{"compound": "clean (110) surface of tungsten", "system": "inhibitor layer of methanethiol (bound by MeSH → CH3S* + ½ H2), 1.48 nm² surface unit cell", "method": "RPBE//r2SCAN+rVV10", "remark": "r2SCAN+rVV10 missed its lab check on layers' densities and losses; its electronic state is in doubt", "ΔE per molecule added, θ = 4.7 → 6.1 nm⁻² [eV]": -0.81, "ΔE per molecule added, θ = 6.1 → 6.7 nm⁻² [eV]": 0.05, "ΔE per molecule added, θ = 6.7 → 7.4 nm⁻² [eV]": 0.17, "ΔE per molecule added, θ = 7.4 → 8.1 nm⁻² [eV]": 0.94, "ΔE per molecule added, θ = 8.1 → 8.8 nm⁻² [eV]": 1.55}
{"compound": "clean α-Al2O3(0001) surface", "system": "ordered monolayer of the sulfonic acid C4H10O3S (R-SO3H → RSO3* + H*, R = butyl, H* on a surface anion)", "method": "rev-vdW-DF2", "remark": "not checked against measurements; a small difference, which magnifies errors", "grafting energy per additional molecule between grafting densities of 2.56 and 3.41 nm⁻² (negative = favourable) [eV]": -3.1, "grafting energy per additional molecule between grafting densities of 3.41 and 5.11 nm⁻² (negative = favourable) [eV]": -1.6}
{"compound": "bare m-HfO2(-111) surface", "system": "ordered monolayer of the carboxylic acid C12H24O3 (R-COOH → RCOO* + H*, R = 11-hydroxyundecyl, H* on a surface anion)", "method": "optB88-vdW on rev-vdW-DF2 geometries", "remark": "not checked against measurements; a small difference, which magnifies errors", "grafting energy per additional molecule between grafting densities of 2.29 and 4.58 nm⁻² (negative = favourable) [eV]": -3.2}
{"compound": "hydrogen-terminated silicon (111) surface with a single hydrogen atom on every outermost silicon atom", "system": "ordered monolayer of the alkene C14H28 (Si-H* + R-CH=CH2 → Si-CH2CH2R*, R = dodecyl)", "method": "r2SCAN+rVV10 on rev-vdW-DF2 geometries", "remark": "not checked against measurements; a small difference, which magnifies errors", "grafting energy per additional molecule between grafting densities of 3.13 and 3.91 nm⁻² (negative = favourable) [eV]": -2.9, "grafting energy per additional molecule between grafting densities of 3.91 and 5.21 nm⁻² (negative = favourable) [eV]": -0.1}
{"compound": "bare Cu(100)", "system": "ordered monolayer of the phosphonic acid C18H39O3P (R-PO(OH)2 → RPO3H* + ½ H2, R = octadecyl)", "method": "r2SCAN+rVV10 on rev-vdW-DF2 geometries", "remark": "not checked against measurements; a small difference, which magnifies errors; at one density or more, a proton has passed between the heads, so the equation gives their average form", "grafting energy per additional molecule between grafting densities of 4.51 and 5.26 nm⁻² (negative = favourable) [eV]": -3.4}
{"compound": "a-Si3N4 with an areal density of 4.3 per nm² for NH2 and 4.3 per nm² for NH", "system": "inhibitor layer of hexanethiol (bound by HexSH → C6H13S* + H*, opening a bond of the surface), 1.16 nm² surface unit cell", "method": "r2SCAN+rVV10", "remark": "this method missed its lab check on layers' densities and losses; one patch of a glass that a learned potential made; sensitive to the site; the slab has a lower form; this layer may not form", "ΔE per molecule added, θ = 0 → 0.9 nm⁻² [eV]": -1.61, "ΔE per molecule added, θ = 0.9 → 1.7 nm⁻² [eV]": -1.16, "ΔE per molecule added, θ = 1.7 → 2.6 nm⁻² [eV]": -0.67, "ΔE per molecule added, θ = 2.6 → 3.4 nm⁻² [eV]": -0.02}
{"compound": "(0001) face of α-quartz (SiO2) carrying 9.7 geminal silanol groups per square nanometre", "system": "ordered monolayer of the aminosilane C14H16F17NSi (O-H* + R-SiMe2(NMe2) → O-SiMe2R* + HNMe2, R = 1H,1H,2H,2H-perfluorodecyl)", "method": "BEEF-vdW on rev-vdW-DF2 geometries", "remark": "not checked against measurements; a small difference, which magnifies errors", "grafting energy per additional molecule between grafting densities of 1.95 and 2.44 nm⁻² (negative = favourable) [eV]": -0.8, "grafting energy per additional molecule between grafting densities of 2.44 and 3.25 nm⁻² (negative = favourable) [eV]": 4.1}
{"compound": "bare m-ZrO2(-111) surface", "system": "ordered monolayer of the phosphonic acid C4H11O3P (R-PO(OH)2 → RPO3H* + H*, R = butyl, H* on a surface anion)", "method": "optB88-vdW on rev-vdW-DF2 geometries", "remark": "not checked against measurements; a small difference, which magnifies errors; at one density or more, a proton has passed between the heads, so the equation gives their average form; at one density or more, protons moved, so the layer isn't quite the equation's product", "grafting energy per additional molecule between grafting densities of 2.25 and 4.51 nm⁻² (negative = favourable) [eV]": -2.2}
{"compound": "amorphous MoO3 with 4.1 OH per nm² (a model of molybdenum's native oxide)", "system": "inhibitor layer of butanal (bound by butanal → C4H8O*), 1.46 nm² cell", "method": "ωB97M-V//r2SCAN+rVV10", "remark": "r2SCAN+rVV10 missed its lab check on layers' densities and losses; one patch of a glass that a learned potential made; some protons have moved; this layer may not form", "ΔE per molecule added, θ = 4.1 → 4.8 nm⁻² [eV]": -0.31, "ΔE per molecule added, θ = 4.8 → 5.5 nm⁻² [eV]": 0.57}
{"compound": "pristine TiN(100)", "system": "ordered monolayer of the alkyne C6H10 (R-C≡CH → RCC* + ½ H2, R = butyl)", "method": "r2SCAN+rVV10 on rev-vdW-DF2 geometries", "remark": "not checked against measurements; a small difference, which magnifies errors", "grafting energy per additional molecule between grafting densities of 3.20 and 3.74 nm⁻² (negative = favourable) [eV]": -0.9, "grafting energy per additional molecule between grafting densities of 3.74 and 4.48 nm⁻² (negative = favourable) [eV]": -0.2}
{"compound": "clean (110) surface of molybdenum", "system": "inhibitor layer of bis(dimethylamino)dimethylsilane (bound by SiMe2(NMe2)2 → SiC6H17N2* + ½ H2), 1.54 nm² surface unit cell", "method": "optB88-vdW//r2SCAN+rVV10", "remark": "r2SCAN+rVV10 missed its lab check on layers' densities and losses", "ΔE per molecule added, θ = 0 → 0.7 nm⁻² [eV]": -1.80, "ΔE per molecule added, θ = 0.7 → 1.3 nm⁻² [eV]": -1.35}
{"compound": "pristine (110) facet of Ta", "system": "ordered monolayer of the thiol C6H6S (R-SH → RS* + ½ H2, R = phenyl)", "method": "r2SCAN+rVV10 on rev-vdW-DF2 geometries", "remark": "not checked against measurements; a small difference, which magnifies errors; at one density or more, a packing with broken molecules is lower, so the layer may not last", "grafting energy per additional molecule between grafting densities of 3.72 and 4.35 nm⁻² (negative = favourable) [eV]": -2.6}
{"compound": "bare Ru(0001)", "system": "inhibitor layer of 1,2-ethanedithiol (bound by ethanedithiol → C2H5S2* + ½ H2), 1.57 nm² cell", "method": "rev-vdW-DF2//r2SCAN+rVV10", "remark": "r2SCAN+rVV10 missed its lab check on layers' densities and losses", "ΔE per molecule added, θ = 0 → 0.6 nm⁻² [eV]": -3.45, "ΔE per molecule added, θ = 0.6 → 1.3 nm⁻² [eV]": -3.19, "ΔE per molecule added, θ = 1.3 → 1.9 nm⁻² [eV]": -3.07, "ΔE per molecule added, θ = 1.9 → 2.5 nm⁻² [eV]": -2.99, "ΔE per molecule added, θ = 2.5 → 3.2 nm⁻² [eV]": -2.81, "ΔE per molecule added, θ = 3.2 → 3.8 nm⁻² [eV]": -1.61}
{"compound": "clean C54-TiSi2(001)", "system": "inhibitor layer of butylphosphonic acid (bound by BuPO3H2 → PC4H10O3* + H*), 1.57 nm² surface unit cell", "method": "r2SCAN+rVV10", "remark": "this method missed its lab check on layers' densities and losses; sensitive to the site; the slab has a lower form", "ΔE per molecule added, θ = 3.8 → 4.5 nm⁻² [eV]": -1.37}
{"compound": "bare Co(0001)", "system": "ordered monolayer of the phosphonic acid C6H7O3P (R-PO(OH)2 → RPO3* + H2, R = phenyl)", "method": "BEEF-vdW on rev-vdW-DF2 geometries", "remark": "not checked against measurements; a small difference, which magnifies errors", "grafting energy per additional molecule between grafting densities of 3.17 and 3.81 nm⁻² (negative = favourable) [eV]": -1.4, "grafting energy per additional molecule between grafting densities of 3.81 and 4.76 nm⁻² (negative = favourable) [eV]": -1.9}
{"compound": "bare wurtzite ZnO(10-10)", "system": "ordered monolayer of the phosphonic acid C18H39O3P (R-PO(OH)2 → RPO3H* + H*, R = octadecyl, H* on a surface anion)", "method": "rev-vdW-DF2", "remark": "not checked against measurements; a small difference, which magnifies errors; at one density or more, protons moved, so the layer isn't quite the equation's product", "grafting energy per additional molecule between grafting densities of 2.39 and 2.98 nm⁻² (negative = favourable) [eV]": -4.3}